Calculated properties

Task: estimate the B2GP-PLYP-D3(BJ)//ωB97X-D3(BJ) result for the gas-phase ion-pair formation e⁻ + MoMeCl3 → MoMeCl2⁺ + Cl⁻ + e⁻ (remark: not checked against measurements).
Answer: thermochemical threshold energy at 0 K 8.62 eV

Task: estimate the r2SCAN+rVV10 result for monoclinic (P21/c) ZrO2 with Ce on 12.5% of the cation sites, with the dopants filling adjacent cation planes in turn, normal to the polar phase's b axis (stress-free, Zr28Ce4O64 cell).
Answer: shortest edge of the pseudocubic cell 5.179 Å, middle edge of the pseudocubic cell 5.278 Å and longest edge of the pseudocubic cell 5.304 Å

Q: What does r2SCAN+rVV10 give for the 9-cation-layer free-standing (110) slab of NaCl-type ZnO (Fm-3m) (bare) (remark: not checked against measurements)?
A: The spacing between cation layers 1 and 2 (counted from the surface, mean of both faces) is 1.293 Å, the spacing between cation layers 2 and 3 (counted from the surface, mean of both faces) is 1.634 Å, the spacing between cation layers 3 and 4 (counted from the surface, mean of both faces) is 1.460 Å and the spacing between cation layers 4 and 5 (counted from the surface, mean of both faces) is 1.521 Å.

Q: What does hybrid DFT (HSE06) give for a Si<sub>Ta</sub> center in B-tantalum pentoxide (remark: the host's gap is unsure; not checked against measurements)?
A: The transition level above valence band (+3/-1) is 1.66 eV and the transition level below conduction band (+3/-1) is 3.10 eV.

Q: What does DFT (r2SCAN) give for W [Im-3m] (remark: not checked against measurements)?
A: The share of the Fermi surface area (closed electron pockets) is 54 % and the share of the Fermi surface area (closed hole pockets) is 45 %.

Q: What does CCSD(T)//PBE0-D3(BJ) give for the gas-phase reaction IrCp(CO)(thf) → IrCp(thf) + CO (thf: tetrahydrofuran) (remark: not checked against measurements)?
A: The bond dissociation enthalpy at 298 K is 273.6 kJ/mol.

Q: What does RPA+rSE@PBEsol//r2SCAN+rVV10 give for HfCl<sub>4</sub> on the hydroxylated (-111) facet of monoclinic-phase HfO<sub>2</sub> bearing both terminal (2.3 nm⁻²) and bridging (2.3 nm⁻²) OH (coverage 0.76 per nm², intact) (remark: not checked against measurements; partly dissociated, with a bond stretched by over 18%; at best metastable, as a reacted form is lower in r2SCAN+rVV10; a bond of the surface opens)?
A: The adsorption energy (negative if bound) is -3.17 eV.

Task: estimate the transition-state theory on rev-vdW-DF2//r2SCAN+rVV10 result for the reaction Ta(NtBu)(NMe2)3 → C10H26N4Ta* + H* (by C-H scission; Ta(NtBu)(NMe2)3 = (tert-butylimido)tris(dimethylamido)tantalum) at a full inhibitor layer of aniline (bound by aniline → C6H6N* + ½ H2; 1.9 per nm²) on Ru (0001), bare (1.57 nm² cell, gas at 10 Pa) (remark: not checked against measurements; assumes that the H is carried off; with estimated vibrations).
Answer: log10 of the net rate per site in s⁻¹, ignoring competing reactions (150 °C) -3.0, log10 of the net rate per site in s⁻¹, ignoring competing reactions (250 °C) -3.8 and log10 of the net rate per site in s⁻¹, ignoring competing reactions (350 °C) -4.3